Simulation summary

At the r²SCAN+U shifted to the HSE06 gap level, K6MnF8 (No. 225) shows a refractive index at long wavelengths of 1.39, an electronic permittivity of 1.92, a refractive index at 589 nm of 1.39, a Abbe number of 84, an onset of direct absorption at 1 per μm of 5.56 eV and a calculated onset above band gap of 1.02 eV.

According to r²SCAN+U shifted to the HSE06 gap, CrVCl4 (No. 15) has a refractive index at long wavelengths of 1.81, an electronic permittivity of 3.26, a refractive index at 589 nm of 1.84, a birefringence at long wavelengths of 0.043, a birefringence at 589 nm of 0.043 and a Abbe number of 30.

At the r²SCAN shifted to the HSE06 gap level, CaTmCuSe3 (No. 63) shows a refractive index at long wavelengths of 2.61, an electronic permittivity of 6.81, a refractive index at 589 nm of 2.83, a birefringence at long wavelengths of 0.051, a birefringence at 589 nm of 0.065 and an onset of direct absorption at 1 per μm of 2.61 eV.

According to r²SCAN+rVV10 shifted to the HSE06 gap, Na2TlBiCl6 (No. 146) has a refractive index at long wavelengths of 1.89, an electronic permittivity of 3.58, a refractive index at 589 nm of 1.95, a birefringence at long wavelengths of 0.013, a birefringence at 589 nm of 0.014 and a Abbe number of 21.

According to r²SCAN shifted to the HSE06 gap with spin–orbit coupling, TlBiMgBr6 (P-31c) has a refractive index at long wavelengths of 2.14, an electronic permittivity of 4.57, a refractive index at 589 nm of 2.31, a birefringence at long wavelengths of 0.039, a birefringence at 589 nm of 0.048 and an onset of direct absorption at 1 per μm of 2.68 eV.

At the r²SCAN+rVV10 shifted to the HSE06 gap level, AgNbS3 (No. 2) shows a refractive index at long wavelengths of 3.88, an electronic permittivity of 15.1, a refractive index at 589 nm of 3.39, a birefringence at long wavelengths of 1.014, a birefringence at 589 nm of 0.532 and an onset of direct absorption at 1 per μm of 0.73 eV.

At the r²SCAN+rVV10 shifted to the HSE06 gap level, (NH4)4P2O7 (No. 15) shows a refractive index at long wavelengths of 1.51, an electronic permittivity of 2.27, a refractive index at 589 nm of 1.52, a birefringence at long wavelengths of 0.015, a birefringence at 589 nm of 0.016 and a Abbe number of 80. As measured, it has a refractive index of 1.52 (at 589 nm, middle principal value).

According to r²SCAN+U+rVV10 shifted to the HSE06 gap, Ni(BF4)2 (C2/c) has a refractive index at long wavelengths of 1.39, an electronic permittivity of 1.93, a refractive index at 589 nm of 1.39, a birefringence at long wavelengths of 0.027, a birefringence at 589 nm of 0.029 and a Abbe number of 110.

At the r²SCAN+U shifted to the HSE06 gap level, U2PuO6 (Immm) shows a refractive index at long wavelengths of 2.94, an electronic permittivity of 8.65, a refractive index at 589 nm of 2.20, a birefringence at long wavelengths of 0.675, a birefringence at 589 nm of 0.862 and an onset of direct absorption at 1 per μm of 1.01 eV.

At the r²SCAN+rVV10 shifted to the HSE06 gap level, KPaSe2S (P4/mmm) shows a refractive index at long wavelengths of 2.76, an electronic permittivity of 7.64, a refractive index at 589 nm of 2.92, a birefringence at long wavelengths of 0.131, a birefringence at 589 nm of 0.033 and an onset of direct absorption at 1 per μm of 1.66 eV.

According to r²SCAN shifted to the HSE06 gap, Rb2BaP4O12 (No. 82) has a refractive index at long wavelengths of 1.54, an electronic permittivity of 2.37, a refractive index at 589 nm of 1.55, a birefringence at long wavelengths of 0.014, a birefringence at 589 nm of 0.014 and a Abbe number of 79.

According to r²SCAN+rVV10 shifted to the HSE06 gap, Cu2TeI4 (No. 87) has a refractive index at long wavelengths of 2.79, an electronic permittivity of 7.80, a refractive index at 589 nm of 3.54, a birefringence at long wavelengths of 0.701, a birefringence at 589 nm of 1.296 and an onset of direct absorption at 1 per μm of 2.17 eV.

At the r²SCAN+U shifted to the HSE06 gap level, BaMn(PO4)2 (P-3) shows a refractive index at long wavelengths of 1.91, an electronic permittivity of 3.66, a refractive index at 589 nm of 1.99, a birefringence at long wavelengths of 0.021, a birefringence at 589 nm of 0.025 and a Abbe number of 15.

At the r²SCAN shifted to the HSE06 gap level, Zn4Ta2O9 (No. 2) shows a refractive index at long wavelengths of 2.03, an electronic permittivity of 4.11, a refractive index at 589 nm of 2.07, a birefringence at long wavelengths of 0.043, a birefringence at 589 nm of 0.047 and a Abbe number of 33.

At the r²SCAN+rVV10 shifted to the HSE06 gap level, CH3KN2O (No. 61) shows a refractive index at long wavelengths of 1.62, an electronic permittivity of 2.61, a refractive index at 589 nm of 1.63, a birefringence at long wavelengths of 0.074, a birefringence at 589 nm of 0.080 and a Abbe number of 49.

According to r²SCAN shifted to the HSE06 gap, Rb2VO2F3 (Pnma) has a refractive index at long wavelengths of 1.68, an electronic permittivity of 2.83, a refractive index at 589 nm of 1.71, a birefringence at long wavelengths of 0.217, a birefringence at 589 nm of 0.243 and a Abbe number of 34.

According to r²SCAN+U shifted to the HSE06 gap, Na2MnPd2O6 (No. 12) has a refractive index at long wavelengths of 2.90, an electronic permittivity of 8.39, a refractive index at 589 nm of 2.30, a birefringence at long wavelengths of 0.827, a birefringence at 589 nm of 1.288 and an onset of direct absorption at 1 per μm of 1.13 eV.

At the r²SCAN shifted to the HSE06 gap with spin–orbit coupling level, FrKAt2 (R-3m) shows a refractive index at long wavelengths of 1.85, an electronic permittivity of 3.42, a refractive index at 589 nm of 1.93, a birefringence at long wavelengths of 0.014, a birefringence at 589 nm of 0.019 and a Abbe number of 12.

At the r²SCAN+rVV10 shifted to the HSE06 gap level, Fr3NbTeS3 (No. 160) shows a refractive index at long wavelengths of 2.15, an electronic permittivity of 4.61, a refractive index at 589 nm of 2.31, a birefringence at long wavelengths of 0.058, a birefringence at 589 nm of 0.114 and a Abbe number of 7.8.

At the r²SCAN+rVV10 shifted to the HSE06 gap level, C2H5K2NO5S2 (P21/c) shows a refractive index at long wavelengths of 1.66, an electronic permittivity of 2.75, a refractive index at 589 nm of 1.68, a birefringence at long wavelengths of 0.109, a birefringence at 589 nm of 0.120 and a Abbe number of 45.

According to r²SCAN shifted to the HSE06 gap, Sr2Cu(OH)6 (No. 14) has a refractive index at long wavelengths of 1.67, an electronic permittivity of 2.78, a refractive index at 589 nm of 1.68, a birefringence at long wavelengths of 0.032, a birefringence at 589 nm of 0.036 and a Abbe number of 59.

At the r²SCAN shifted to the HSE06 gap level, Na2ReH9 (No. 62) shows a refractive index at long wavelengths of 1.80, an electronic permittivity of 3.23, a refractive index at 589 nm of 1.83, a birefringence at long wavelengths of 0.012, a birefringence at 589 nm of 0.013 and a Abbe number of 38.

According to r²SCAN+U+rVV10 shifted to the HSE06 gap, CsCdFe2Cl8 (P-1) has a refractive index at long wavelengths of 1.87, an electronic permittivity of 3.50, a refractive index at 589 nm of 1.89, a birefringence at long wavelengths of 0.037, a birefringence at 589 nm of 0.031 and an onset of direct absorption at 1 per μm of 1.26 eV.

At the r²SCAN shifted to the HSE06 gap level, SrCo4In2Ge4 (No. 121) shows a refractive index at long wavelengths of 5.48, an electronic permittivity of 30.0, a refractive index at 589 nm of 4.49, a birefringence at long wavelengths of 0.424, a birefringence at 589 nm of 0.288 and an onset of direct absorption at 1 per μm of 0.67 eV.